Simulation summary

r2SCAN meta-GGA gives trigonal Ta2O2N [P-3] a formation energy of -2.18 eV/atom. r²SCAN+rVV10 predicts that trigonal ZnRuF7 [P-3] has a formation energy of -2.19 eV/atom.